Computed values

| formula | space group | case | method | remark | result |
|---|---|---|---|---|---|
| CoSbS | P213 | -1% uniaxial strain along [001] | DFT-PBE | - | total energy per atom referenced to zero strain 1.316 meV/atom; tension-positive uniaxial stress -2.438 GPa |
| Al5GaN6 | P31m, no. 157 | +2% biaxial strain in the (11-20) plane | SevenNet-l3i5 (machine-learned potential) | - | total energy per atom referenced to zero strain 9.996 meV/atom; mean in-plane stress σ_∥ (positive = tensile) 7.281 GPa |
| ordered Ge1.5Si1.5N4 | P31c, no. 159 | +3% biaxial strain in the (0001) plane, other dimensions held | DFT-r2SCAN | doubtful | total energy per atom referenced to zero strain 29.59 meV/atom |
| Al2LaO6Y | R32, no. 155 | -2.4% uniaxial strain along [0001] | MACE-MPA-0+D3(BJ) (machine-learned potential) | - | total energy per atom referenced to zero strain 6.949 meV/atom; tension-positive uniaxial stress -8.899 GPa |
| ordered InSbSe1.5Te1.5 | Imm2, no. 44 | -2% uniaxial strain along [001] | PET-MAD-S 1.6 (machine-learned potential) | - | total energy per atom referenced to zero strain 1.327 meV/atom; tension-positive uniaxial stress -0.734 GPa |
| AgAl4 | P-6m2, no. 187 | -1% biaxial strain in the (11-20) plane | PET-MAD-S 1.6 (machine-learned potential) | - | total energy per atom referenced to zero strain 1.361 meV/atom; mean in-plane stress σ_∥ (positive = tensile) -1.305 GPa |
| chalcopyrite CuGaSe2 | I-42d | +1.6% biaxial strain in the (001) plane, other dimensions held | DFT-PBEsol | - | total energy per atom referenced to zero strain 4.893 meV/atom; mean in-plane stress σ_∥ (positive = tensile) 2.270 GPa |
| Co6TaW | P-6m2, no. 187 | +1% biaxial strain in the (10-10) plane | EAM (force field) | - | total energy per atom referenced to zero strain -1.593 meV/atom; mean in-plane stress σ_∥ (positive = tensile) -0.397 GPa |
| TaNb6N7 | P-6m2 | +2.4% biaxial strain in the (0001) plane, other dimensions held | MACE-MPA-0 (machine-learned potential) | - | total energy per atom referenced to zero strain 34.51 meV/atom; mean in-plane stress σ_∥ (positive = tensile) 19.90 GPa |
| NbVN2 | P-6 | -3% biaxial strain in the (0001) plane | PET-OMat-S (machine-learned potential) | - | total energy per atom referenced to zero strain 42.66 meV/atom; mean in-plane stress σ_∥ (positive = tensile) -24.40 GPa |
| CuInAsCl | I212121 | +1% biaxial strain in the (100) plane | DFT-PBEsol | - | total energy per atom referenced to zero strain 0.481 meV/atom; mean in-plane stress σ_∥ (positive = tensile) 0.421 GPa |
| Ir2O7Sr3 | Ccce, no. 68 | -1% uniaxial strain along [100] | DFT-r2SCAN | - | total energy per atom referenced to zero strain 0.556 meV/atom; tension-positive uniaxial stress -1.272 GPa |
| ordered RuGe0.5Si0.5 | P2_1, no. 4 | -1% biaxial strain in the (001) plane | SevenNet-l3i5+D3(BJ) (machine-learned potential) | - | total energy per atom referenced to zero strain 1.126 meV/atom; mean in-plane stress σ_∥ (positive = tensile) -1.352 GPa |
| FeIP | Pmn2_1, no. 31 | +2% uniaxial strain along [010], other dimensions held | PBEsol+U | - | total energy per atom referenced to zero strain 3.111 meV/atom; tension-positive uniaxial stress 2.821 GPa |
| ordered InP0.25As0.75 | P-43m, no. 215 | -0.8% uniaxial strain along [111] | DFT-PBEsol | - | total energy per atom referenced to zero strain 0.360 meV/atom; tension-positive uniaxial stress -0.604 GPa |
| monoclinic BLiO2 | - | -0.75% uniaxial strain along [001] | CHGNet 0.3.0 (machine-learned potential) | doubtful: it relaxed to a cell whose proportions differ from the given one's by over 8% | total energy per atom referenced to zero strain 0.028 meV/atom; tension-positive uniaxial stress -0.139 GPa |
| ordered Zr0.25Ti0.75Si | Cc, no. 9 | +1.5% biaxial strain in the (001) plane, other dimensions held | PET-MAD-S 1.6 (machine-learned potential) | - | total energy per atom referenced to zero strain 6.988 meV/atom; mean in-plane stress σ_∥ (positive = tensile) 4.644 GPa |
| cubic BaO3Ti | Pm-3m, no. 221 | -0.8% biaxial strain in the (001) plane | rigid-ion Morse (force field) | - | total energy per atom referenced to zero strain 1.095 meV/atom; mean in-plane stress σ_∥ (positive = tensile) -1.730 GPa |
| cubic CdS | F-43m, no. 216 | +0.75% biaxial strain in the (110) plane | Stillinger-Weber (force field) | - | total energy per atom referenced to zero strain 1.160 meV/atom; mean in-plane stress σ_∥ (positive = tensile) 0.989 GPa |
| bismuthinite (Bi2S3) | - | +1.2% biaxial strain in the (001) plane | PET-OMat-S+D3(BJ) (machine-learned potential) | - | total energy per atom referenced to zero strain 1.941 meV/atom; mean in-plane stress σ_∥ (positive = tensile) 0.992 GPa |
| Hf3NbO8 | P-4m2, no. 115 | -1% biaxial strain in the (001) plane | PET-OMat-S (machine-learned potential) | - | total energy per atom referenced to zero strain 3.866 meV/atom; mean in-plane stress σ_∥ (positive = tensile) -5.620 GPa |
| AlO4Ta | I-4m2, no. 119 | -1% biaxial strain in the (001) plane | PET-MAD-S 1.6 (machine-learned potential) | - | total energy per atom referenced to zero strain 2.819 meV/atom; mean in-plane stress σ_∥ (positive = tensile) -3.970 GPa |
| BrCsI2Sn perovskite | P4/mmm, no. 123 | +2% uniaxial strain along [100] | DFT-PBEsol | doubtful | total energy per atom referenced to zero strain 2.209 meV/atom |
| SiGe | R-3m | +3% uniaxial strain along [11-20], other dimensions held | GFN1-xTB (tight binding) | - | total energy per atom referenced to zero strain 8.264 meV/atom; tension-positive uniaxial stress 3.670 GPa |
| ordered In0.5Ga0.5ClBr | C2/m, no. 12 | -1% biaxial strain in the (100) plane | DFT (LDA) | - | total energy per atom referenced to zero strain 0.988 meV/atom; mean in-plane stress σ_∥ (positive = tensile) -0.649 GPa |
| GeSi3Sn2 | Cm, no. 8 | -2.25% uniaxial strain along [001] | MACE-MPA-0 (machine-learned potential) | - | total energy per atom referenced to zero strain 2.986 meV/atom; tension-positive uniaxial stress -1.670 GPa |
| LiIO3 | P63 | +1% biaxial strain in the (0001) plane | DFT-PBE | - | total energy per atom referenced to zero strain 0.536 meV/atom; mean in-plane stress σ_∥ (positive = tensile) 0.968 GPa |
| tetradymite-type Sb2SeTe2 | - | -1.5% uniaxial strain along [11-20] | DFT (LDA) | - | total energy per atom referenced to zero strain 1.447 meV/atom; tension-positive uniaxial stress -1.032 GPa |
| B4Rh5 | P6_3/mmc, no. 194 | +2.4% biaxial strain in the (10-10) plane, other dimensions held | PET-MAD-S 1.6 (machine-learned potential) | - | total energy per atom referenced to zero strain 19.53 meV/atom; mean in-plane stress σ_∥ (positive = tensile) 11.45 GPa |
| O8SiWY2 | I-4, no. 82 | +1.5% uniaxial strain along [001] | DFT-PBEsol | - | total energy per atom referenced to zero strain 1.454 meV/atom; tension-positive uniaxial stress 2.881 GPa |
| ordered SnS1.25Se0.75 | Cm, no. 8 | -1% biaxial strain in the (001) plane | DFT-PBE | - | total energy per atom referenced to zero strain 1.366 meV/atom; mean in-plane stress σ_∥ (positive = tensile) -0.855 GPa |
| AlAs3In2 | I-4m2, no. 119 | -3% uniaxial strain along [110] | DFT-PBEsol | - | total energy per atom referenced to zero strain 3.936 meV/atom; tension-positive uniaxial stress -1.530 GPa |